## clean rutile TiO<sub>2</sub>(110) surface, surface O atom (bonded to 2 Ti, and to Si of the adsorbate; 0.1 Å above the adsorbate-free surface's top heavy atom) beside the adsorbed product of the step SiH3(NiPr2) → SiH3* + NiPr2*, surface coverage 0.87 nm⁻²
r2SCAN+rVV10 results
remark: the product may have lower forms
min. O-Ti bond distance: 2.07 angstrom
longest O–Ti bond length: 2.08 angstrom
O(surface)-Si(adsorbate) bond distance: 1.64 angstrom